Computed values

amorphous Al2O3 with 7.2 OH per nm², surface Al atom (bonded to 5 O, and to O of the adsorbate; 1.9 Å below the adsorbate-free surface's top heavy atom) beside intact adsorbed SiMe3(OMe), coverage 0.90 per nm² by r²SCAN+rVV10 (remark: one small patch, and a learned potential made the glass; the surface is metastable, as it has a lower form) -> distance from Al to its nearest bonded O neighbour 1.83 Å, longest Al–O bond length 2.15 Å, surface–adsorbate Al–O bond length 1.98 Å